DFT results

PBEsol with a finer k-mesh on r2SCAN+rVV10 geometries predicts that a shorted capacitor of polar (Pca21) Hf0.5Zr0.5O2 (001) between Ta-ended TaN(111) electrodes (8 cation planes thick, ordered alloy, rock-salt TaN strained to fit the film, abrupt single-domain model, polarization counted from cubic fluorite, with 1/2 H added for each outermost cation at its top interface, polarized away from the top interface) (remark: not checked against measurements; an electrode reconstructed in the reference capacitor; includes any change in the interface's reconstruction) has a H uptake energy of the interface relative to the stoichiometric interface and H2 at 0 K, uncorrected of -0.77 eV per H added.